First-principles data

We ran r2SCAN+rVV10 on PbTe (space group R3̄m) and found that its formation energy is -0.47 eV atom⁻¹. In the lab, PbTe (Fm-3m) shows a formation enthalpy of -70.7 kJ/mol, or -0.366 eV/atom (298 K).
We ran DFT (r2SCAN) on ThGe2As4 (space group Cccm) and found that its formation energy is -0.44 eV atom⁻¹.
When Li₂Rh (space group P6/mmm) is calculated with DFT (PBEsol), the formation energy is -0.09 eV atom⁻¹.
When SnMoO₄ (space group P2₁3) is calculated with r2SCAN+rVV10, the formation energy is -1.92 eV atom⁻¹.
When Ta3Ru4Rh2B6 (space group P1) is calculated with DFT (PBE), the formation energy is -0.54 eV atom⁻¹.
We ran hybrid DFT (HSE06) on GeSeS (space group I2₁2₁2₁) and found that its formation energy is -0.34 eV atom⁻¹.
We ran DFT (r2SCAN) on Na₂SrPt₃H₉ (space group P3̄m1) and found that its formation energy is -0.47 eV atom⁻¹.
When Na2CeP2 (space group P-3m1) is calculated with DFT (r2SCAN), the formation energy is -0.96 eV atom⁻¹.
We ran DFT (r2SCAN) on MgBe₁₃ (space group Fm3̄c) and found that its formation energy is 0.00 eV atom⁻¹.
We ran DFT (PBEsol) on YNiBeSi (space group Cmcm) and found that its formation energy is -0.60 eV atom⁻¹.
When LiPd₂H (space group R3̄m) is calculated with DFT (r2SCAN), the formation energy is -0.20 eV atom⁻¹.
When CsPbF₃ (space group P1) is calculated with r2SCAN+rVV10, the formation energy is -2.73 eV atom⁻¹.
When Pt₆HgIn₅ (space group P6̄m2) is calculated with r2SCAN+rVV10, the formation energy is -0.51 eV atom⁻¹.
When PmCuOSe (space group P4/nmm) is calculated with DFT (r2SCAN), the formation energy is -2.17 eV atom⁻¹.
We ran r2SCAN+rVV10 on Rb3TaO4 (space group P-1) and found that its formation energy is -2.44 eV atom⁻¹.
We ran DFT (PBEsol) on LiSr₂Pt₂ (space group Immm) and found that its formation energy is -0.68 eV atom⁻¹.
When Li₂TiWO₆ (space group Pc) is calculated with DFT (r2SCAN), the formation energy is -2.66 eV atom⁻¹.
When RbKSe (space group P4/nmm) is calculated with r2SCAN+rVV10, the formation energy is -1.26 eV atom⁻¹.
We ran DFT (r2SCAN) on Rh2InAl (space group Fm-3m) and found that its formation energy is -0.75 eV atom⁻¹.
When K₂Na(BF₄)F₂ (space group I4̄2m) is calculated with DFT (r2SCAN), the formation energy is -3.07 eV atom⁻¹.
When orthorhombic BaBr2 (space group Pnma) is calculated with DFT (r2SCAN), the formation energy is -2.55 eV atom⁻¹. Measurements on BaBr2 (Pnma) find a formation enthalpy of -2.62 eV/atom (298 K).
We ran DFT (r2SCAN) on CaGeP₂S₆ (space group P2₁) and found that its formation energy is -0.75 eV atom⁻¹.
When FrAlSiO₄ (space group F4̄3m) is calculated with hybrid DFT (HSE06), the formation energy is -2.81 eV atom⁻¹.
When LaTiBO₅ (space group P2₁/c) (no spin) is calculated with DFT (r2SCAN), the formation energy is -3.29 eV atom⁻¹.